Simulation summary

| crystal | symmetry | theory | result |
|---|---|---|---|
| CaRhSn2 | Cmcm | r²SCAN | Rh–Sn nearest-neighbor distance 2.72 Å; Ca–Rh nearest-neighbor distance 3.01 Å |
| Sc3Rh4Ge | P4/mmm | r²SCAN | Rh–Ge nearest-neighbor distance 2.71 Å; Sc–Rh nearest-neighbor distance 2.71 Å |
| Sr2Pd2Ag | C2/c | r²SCAN | optical reflectivity R at 450 nm 43 %; optical reflectivity R at 550 nm 47 %; optical reflectivity R at 633 nm 50 %; optical reflectivity R at 650 nm 51 % |
| Sr2Cu3AuAl4 | P-4m2 | r²SCAN | CIELAB lightness L* 86; CIE a* 2; colour coordinate b* 5; CIE 1976 a,b chroma 5 |